Calculated properties

We ran r2SCAN+rVV10 on Cu₇As in #59 and found that its Bader partial charge averaged over Cu sites is 0.02 e and its Bader partial charge averaged over As sites is -0.16 e.

We ran r2SCAN+rVV10 on Sr₃Au₄Bi₂ in #12 and found that its Bader partial charge averaged over Sr sites is 1.45 e, its Bader partial charge averaged over Au sites is -0.80 e and its Bader partial charge averaged over Bi sites is -0.57 e.

We ran r²SCAN on Mo₄Fe₂C in #227 and found that its Bader partial charge averaged over Mo sites is 0.49 e, its Bader partial charge averaged over Fe sites is -0.17 e and its Bader partial charge averaged over C sites is -1.62 e.

We ran r2SCAN+U on MgMnUO₆ in #102 and found that its Bader partial charge averaged over Mg sites is 1.77 e, its Bader partial charge averaged over Mn sites is 2.05 e, its Bader partial charge averaged over U sites is 3.05 e and its Bader partial charge averaged over O sites is -1.14 e.

We ran r²SCAN on V₂Pd₈As in #71 and found that its Bader partial charge averaged over V sites is 1.27 e, its Bader partial charge averaged over Pd sites is -0.35 e and its Bader partial charge averaged over As sites is 0.24 e.

When La₂Fe₂Ge₂N in #12 is calculated with r²SCAN, the Bader partial charge averaged over La sites is 1.55 e, the Bader partial charge averaged over Fe sites is 0.37 e, the Bader partial charge averaged over Ge sites is -1.13 e and the Bader partial charge averaged over N sites is -1.59 e.

When Sc2IrPt3Ge4 in P-4m2 is calculated with r²SCAN, the Bader partial charge averaged over Sc sites is 1.67 e, the Bader partial charge averaged over Ir sites is -0.87 e, the Bader partial charge averaged over Pt sites is -1.25 e and the Bader partial charge averaged over Ge sites is 0.32 e.

We ran r2SCAN+rVV10 on K₂B₂S₅ in #62 and found that its Bader partial charge averaged over K sites is 0.84 e, its Bader partial charge averaged over B sites is 1.77 e and its Bader partial charge averaged over S sites is -1.04 e.

When AgBiCdF₆ in #174 is calculated with r²SCAN, the Bader partial charge averaged over Ag sites is 0.79 e, the Bader partial charge averaged over Bi sites is 2.26 e, the Bader partial charge averaged over Cd sites is 1.55 e and the Bader partial charge averaged over F sites is -0.77 e.

We ran r2SCAN+U on Co2VO3(PO4) in Cm and found that its Bader partial charge averaged over Co sites is 1.49 e, its Bader partial charge averaged over V sites is 2.35 e, its Bader partial charge averaged over P sites is 3.89 e and its Bader partial charge averaged over O sites is -1.32 e.

When Li₄CuV₅O₁₅Cl in #75 is calculated with r2SCAN+U, the Bader partial charge averaged over Li sites is 0.92 e, the Bader partial charge averaged over Cu sites is 1.24 e, the Bader partial charge averaged over V sites is 2.30 e, the Bader partial charge averaged over O sites is -1.04 e and the Bader partial charge averaged over Cl sites is -0.78 e.

We ran r²SCAN on La₂ScIn₃ in #123 and found that its Bader partial charge averaged over La sites is 1.14 e, its Bader partial charge averaged over Sc sites is 1.37 e and its Bader partial charge averaged over In sites is -1.22 e.

We ran r²SCAN on Ta₂VIr in #131 and found that its Bader partial charge averaged over Ta sites is 0.78 e, its Bader partial charge averaged over V sites is 0.80 e and its Bader partial charge averaged over Ir sites is -2.36 e.

When Ag3(AsO4)2 in P-1 is calculated with r²SCAN, the Bader partial charge averaged over Ag sites is 1.08 e, the Bader partial charge averaged over As sites is 2.77 e and the Bader partial charge averaged over O sites is -1.10 e.

We ran r²SCAN on Sm₃BeCrS₇ in #173 and found that its Bader partial charge averaged over Sm sites is 1.97 e, its Bader partial charge averaged over Be sites is 1.68 e, its Bader partial charge averaged over Cr sites is 1.36 e and its Bader partial charge averaged over S sites is -1.28 e.

When CaAg₂Ga₄ in #12 is calculated with r²SCAN, the Bader partial charge averaged over Ca sites is 1.37 e, the Bader partial charge averaged over Ag sites is -0.33 e and the Bader partial charge averaged over Ga sites is -0.18 e.